Simulation summary

Task: estimate the HSE12s result for TiCuAl2 in P1.
Answer: density of states within about 0.4 eV of the Fermi energy 0.516 states/eV per atom

Q: What does OFR2 give for the Nb-Pd compound NbPd2 in Immm, No. 71?
A: The density of states within about 0.4 eV of the Fermi energy is 0.641 states/eV per atom.

Task: estimate the LDA result for a neutral vacancy on the Mo sublattice (site 1 of 3) in Mo3Se5Te3Ti in P1, No. 1 (24-atom cell).
Answer: density of states within about 0.4 eV of the Fermi energy 0.676 states/eV per atom

Task: estimate the LDA result for the barium iridium oxide Ba2Ir3O9 in I23, No. 197.
Answer: density of states within about 0.4 eV of the Fermi energy 0.544 states/eV per atom

Q: What does PBEsol give for an O substitutional on N (site 3 of 3) in CN3Nb2Ti2 in P4mm, No. 99 (1 in 12)?
A: The density of states within about 0.4 eV of the Fermi energy is 0.445 states/eV per atom.

Task: estimate the rev-vdW-DF2 result for a neutral vacancy on the Ge sublattice (5-fold site) in lanthanum zinc tin germanide La2Zn4SnGe3 in P-4m2, No. 115 (30-atom cell).
Answer: density of states within about 0.4 eV of the Fermi energy 0.327 states/eV per atom

Task: estimate the rMS-RPBEl result for an Al substitutional on As in Ag3AsO4 in P-43n, No. 218 (1 in 4).
Answer: density of states within about 0.4 eV of the Fermi energy 0.391 states/eV per atom

Q: What does r2SCAN give for a W substitutional on Ir in V-Ir compound VIr3 in Pm-3m, No. 221 (1 in 24)?
A: The density of states within about 0.4 eV of the Fermi energy is 0.612 states/eV per atom.

Task: estimate the HSE06 result for a Sc substitutional on Y in calcium lanthanum yttrium telluride Ca3LaY3Te8 in R-3m, No. 166 (1 in 6).
Answer: density of states within about 0.4 eV of the Fermi energy 0.301 states/eV per atom

Q: What does HSE06 give for a Ru substitutional on Ir in Ca-Ir-Rh-Al compound CaIr2RhAl4 in R-3m, No. 166 (12.5% Ru)?
A: The density of states within about 0.4 eV of the Fermi energy is 0.148 states/eV per atom.

Q: What does r²SCAN+rVV10 give for a neutral vacancy on the Sn sublattice (next to 3 Ge and 1 Sn) in GeSiSn2 in P-6m2, No. 187 (32-atom cell)?
A: The density of states within about 0.4 eV of the Fermi energy is 0.170 states/eV per atom.

Q: What does PBEsol give for the Mo-Pt-Ni compound MoPtNi4 in F-43m, No. 216?
A: The density of states within about 0.4 eV of the Fermi energy is 1.000 states/eV per atom.